Relaxed structures from a DFT study of atomic Al adsorbed on Rh(111) precovered with 11.9 Al per nm²

They can include metastable forms and reference structures, such as a clean host or a free molecule. Learned potentials proposed many of the starting structures, and made any amorphous part.

A slab (Al13Rh64), relaxed in rev-vdW-DF2 with the first 32 atoms held:
77
Lattice="10.7803 0 0 -5.3901 9.336 0 0 0 22.5" pbc="T T F"
Rh 0 1.556 6
Rh 2.695 1.556 6
Rh 5.39 1.556 6
Rh 8.085 1.556 6
Rh -1.347 3.89 6
Rh 1.347 3.89 6
Rh 4.043 3.89 6
Rh 6.738 3.89 6
Rh -2.695 6.224 6
Rh 0 6.224 6
Rh 2.695 6.224 6
Rh 5.39 6.224 6
Rh -4.043 8.558 6
Rh -1.348 8.558 6
Rh 1.348 8.558 6
Rh 4.043 8.558 6
Rh 1.347 0.778 8.2
Rh 4.043 0.778 8.2
Rh 6.738 0.778 8.2
Rh 9.433 0.778 8.2
Rh 0 3.112 8.2
Rh 2.695 3.112 8.2
Rh 5.39 3.112 8.2
Rh 8.085 3.112 8.2
Rh -1.347 5.446 8.2
Rh 1.347 5.446 8.2
Rh 4.043 5.446 8.2
Rh 6.738 5.446 8.2
Rh -2.695 7.78 8.2
Rh 0 7.78 8.2
Rh 2.695 7.78 8.2
Rh 5.39 7.78 8.2
Rh 4.036 2.336 10.348
Rh 6.733 7.007 10.348
Rh 2.686 0.005 10.378
Rh 10.776 0.004 10.379
Rh 1.342 2.335 10.379
Rh 6.733 2.339 10.358
Rh 9.43 2.336 10.351
Rh 0 4.677 10.36
Rh 2.685 4.677 10.358
Rh 5.386 4.67 10.361
Rh 8.078 4.67 10.358
Rh -1.345 7.008 10.359
Rh 1.342 7.005 10.376
Rh 4.03 7.006 10.358
Rh -0.004 9.331 10.359
Rh 2.687 9.331 10.36
Rh -0.026 1.571 12.617
Rh 2.699 1.57 12.617
Rh 5.379 1.581 12.552
Rh 8.076 1.581 12.559
Rh -1.374 3.885 12.559
Rh 4.047 3.886 12.561
Rh -2.723 6.221 12.552
Rh 5.396 6.222 12.561
Rh -4.052 8.547 12.617
Rh 1.336 3.898 12.652
Rh 6.728 3.896 12.748
Rh -0.028 6.22 12.654
Rh 2.703 6.219 12.652
Rh -1.358 8.564 12.658
Rh 1.337 8.585 12.654
Rh 4.03 8.564 12.652
Al 0.015 0.016 14.61
Al 2.668 0.017 14.612
Al 5.366 0.204 14.619
Al 8.099 0.201 14.621
Al 1.339 2.313 14.61
Al 5.19 3.007 14.6
Al 8.261 3.011 14.603
Al -0.167 4.557 14.621
Al 2.845 4.559 14.623
Al 6.729 5.671 14.6
Al -1.537 6.921 14.619
Al 4.211 6.926 14.623
Al 1.341 7.006 14.631

A slab (Al13Rh64), relaxed in rev-vdW-DF2 with the first 32 atoms held:
77
Lattice="10.7803 0 0 -5.3901 9.336 0 0 0 22.5" pbc="T T F"
Rh 0 1.556 6
Rh 2.695 1.556 6
Rh 5.39 1.556 6
Rh 8.085 1.556 6
Rh -1.347 3.89 6
Rh 1.347 3.89 6
Rh 4.043 3.89 6
Rh 6.738 3.89 6
Rh -2.695 6.224 6
Rh 0 6.224 6
Rh 2.695 6.224 6
Rh 5.39 6.224 6
Rh -4.043 8.558 6
Rh -1.348 8.558 6
Rh 1.348 8.558 6
Rh 4.043 8.558 6
Rh 1.347 0.778 8.2
Rh 4.043 0.778 8.2
Rh 6.738 0.778 8.2
Rh 9.433 0.778 8.2
Rh 0 3.112 8.2
Rh 2.695 3.112 8.2
Rh 5.39 3.112 8.2
Rh 8.085 3.112 8.2
Rh -1.347 5.446 8.2
Rh 1.347 5.446 8.2
Rh 4.043 5.446 8.2
Rh 6.738 5.446 8.2
Rh -2.695 7.78 8.2
Rh 0 7.78 8.2
Rh 2.695 7.78 8.2
Rh 5.39 7.78 8.2
Rh 2.688 0.001 10.36
Rh 5.389 0.002 10.358
Rh 8.078 0.004 10.36
Rh 10.777 0.002 10.363
Rh 1.342 2.347 10.352
Rh 4.04 2.34 10.358
Rh 6.732 2.337 10.401
Rh 9.426 2.338 10.36
Rh 0.003 4.676 10.371
Rh 2.682 4.676 10.372
Rh 5.384 4.667 10.358
Rh 8.083 4.668 10.358
Rh -1.344 7 10.354
Rh 1.342 6.996 10.371
Rh 4.029 7 10.352
Rh 6.733 7.008 10.36
Rh -0.015 1.558 12.567
Rh 2.691 1.559 12.564
Rh -1.368 3.89 12.555
Rh 4.04 3.891 12.567
Rh -2.714 6.227 12.566
Rh 5.385 6.226 12.564
Rh -4.052 8.563 12.609
Rh -1.36 8.572 12.566
Rh 1.337 8.575 12.555
Rh 4.034 8.571 12.567
Rh 5.366 1.555 12.704
Rh 8.091 1.553 12.716
Rh 1.338 3.878 12.688
Rh 6.727 3.911 12.703
Rh -0.029 6.241 12.694
Rh 2.701 6.239 12.688
Al 3.789 0.647 14.609
Al 6.721 0.619 14.639
Al 9.662 0.646 14.61
Al 1.339 2.076 14.586
Al 5.239 3.199 14.643
Al 8.214 3.206 14.639
Al -0.146 4.591 14.615
Al 2.821 4.595 14.622
Al 6.724 5.732 14.608
Al -1.586 7.14 14.585
Al 4.262 7.138 14.585
Al 1.341 7.167 14.615
Al -4.054 8.566 15.095

A slab (Al12Rh64), relaxed in rev-vdW-DF2 with the first 32 atoms held:
76
Lattice="10.7803 0 0 -5.3901 9.336 0 0 0 22.5" pbc="T T F"
Rh 0 1.556 6
Rh 2.695 1.556 6
Rh 5.39 1.556 6
Rh 8.085 1.556 6
Rh -1.347 3.89 6
Rh 1.347 3.89 6
Rh 4.043 3.89 6
Rh 6.738 3.89 6
Rh -2.695 6.224 6
Rh 0 6.224 6
Rh 2.695 6.224 6
Rh 5.39 6.224 6
Rh -4.043 8.558 6
Rh -1.348 8.558 6
Rh 1.348 8.558 6
Rh 4.043 8.558 6
Rh 1.347 0.778 8.2
Rh 4.043 0.778 8.2
Rh 6.738 0.778 8.2
Rh 9.433 0.778 8.2
Rh 0 3.112 8.2
Rh 2.695 3.112 8.2
Rh 5.39 3.112 8.2
Rh 8.085 3.112 8.2
Rh -1.347 5.446 8.2
Rh 1.347 5.446 8.2
Rh 4.043 5.446 8.2
Rh 6.738 5.446 8.2
Rh -2.695 7.78 8.2
Rh 0 7.78 8.2
Rh 2.695 7.78 8.2
Rh 5.39 7.78 8.2
Rh -0.003 0.004 10.377
Rh 2.685 0.005 10.381
Rh 1.343 2.336 10.374
Rh 4.037 2.336 10.351
Rh 6.745 2.333 10.38
Rh 9.419 2.334 10.361
Rh 0.001 4.674 10.36
Rh 2.686 4.675 10.363
Rh 5.385 4.666 10.358
Rh 8.081 4.672 10.358
Rh -4.045 7.01 10.355
Rh -1.346 7.011 10.365
Rh 1.341 7.001 10.371
Rh 4.034 7.006 10.359
Rh -0.004 9.327 10.357
Rh 2.691 9.334 10.355
Rh 8.077 1.541 12.632
Rh -0.037 1.581 12.602
Rh 2.696 1.574 12.605
Rh 5.386 1.578 12.557
Rh -1.375 3.891 12.553
Rh 1.343 3.903 12.649
Rh 4.052 3.885 12.565
Rh -2.719 6.235 12.557
Rh -0.023 6.23 12.65
Rh 5.399 6.222 12.556
Rh -4.074 8.56 12.634
Rh 1.356 8.585 12.582
Rh 4.009 8.567 12.603
Rh 6.737 3.897 12.714
Rh 2.708 6.234 12.666
Rh -1.349 8.578 12.67
Al 2.648 0.022 14.59
Al 10.544 0.147 14.58
Al 5.614 0.228 14.586
Al 1.335 2.312 14.603
Al 5.235 3.008 14.597
Al 8.268 2.998 14.586
Al -0.158 4.592 14.603
Al 2.862 4.593 14.618
Al 6.733 5.652 14.583
Al -1.527 6.959 14.616
Al 4.254 7.005 14.599
Al 1.376 7.109 14.6
